compound, system, theory, remark, +1/0 trap level above the GaN valence band edge [eV]
near-interface N vacancy in SiO₂/GaN(11̄00), "GaN side of interface 1, depth 6.2 Å, 4 Ga first neighbours", r2SCAN, one site in one model; the same calculation in HSE06 missed its lab check, 2.27